| Crystal | Case | Theory | Result |
|---|---|---|---|
| sapphire (aluminum oxide) | Ca atom occupying an Al lattice site adjacent to a Hf atom occupying an Al lattice site, charge +2, spin 1, about C1 symmetry, nucleus: Al with 6 O at 1.79 to 2.20 Å, 2.2 Å from the atom with the most spin | HSE | ²⁷Al nuclear quadrupole coupling constant (NQCC) -6.78 MHz; asymmetry of the EFG tensor 0.82; site spin magnetisation (Voronoi-cell integration) -0.006 electrons; s contribution to the site's PAW-sphere spin magnetisation -0.003 electrons; spin-up minus spin-down p occupation in the atom's PAW sphere -0.004 electrons; atomic d spin population ρd (PAW sphere) -0.001 electrons |
| w-aluminum nitride | Fe atom occupying an Al lattice site, charge +1, spin 2, about C3v symmetry, nucleus: Al with 4 N at 1.88 to 1.94 Å, 3.06 Å from the atom with the most spin, mean of 3 alike | r2SCAN on HSE06 geometries | ²⁷Al nuclear quadrupole coupling constant (NQCC) 6.00 MHz; site spin magnetisation (Voronoi-cell integration) 0.005 electrons |